According to r²SCAN, a disordered solid solution of Nb0.233Ni0.767B (Cmcm, orthorhombic) (remark: The cell didn't keep the structure that is given, since its atoms moved up to 1.1 Å from their sites, so its values are those of a distorted form) has an avg. interatomic distance for bonded Nb–B pairs of 2.34 Å and an avg. interatomic distance for bonded Ni–B pairs of 2.23 Å.
At the r²SCAN level, a disordered solid solution of Sr2Mg0.5Ca0.5WO6 (I4/m, tetragonal) (remark: The cell didn't keep the structure that is given, since the atoms of one kind of site moved 0.32 Å together, so its values are those of a distorted form) shows an avg. interatomic distance for bonded Mg–O pairs of 2.11 Å and an avg. interatomic distance for bonded Ca–O pairs of 2.25 Å.
At the r2SCAN+rVV10 level, a disordered solid solution of As2S2.25O0.75 (P21/c, monoclinic) (remark: The cell didn't keep the structure that is given, since its atoms lie 0.36 Å (rms) from their sites, so its values are those of a distorted form) shows an avg. interatomic distance for bonded As–S pairs of 2.27 Å and an avg. interatomic distance for bonded As–O pairs of 1.81 Å.
At the r2SCAN+rVV10 level, a disordered solid solution of Hg0.939Pb0.061Te (F-43m, cubic) (remark: The cell didn't keep the structure that is given, since its atoms moved up to 2.0 Å from their sites, so its values are those of a distorted form; The semilocal gap was 0.24 eV narrower at other k-points than at the end members' valleys, so the gap is too wide by about that) shows an avg. interatomic distance for bonded Hg–Te pairs of 2.84 Å and an avg. interatomic distance for bonded Pb–Te pairs of 3.20 Å.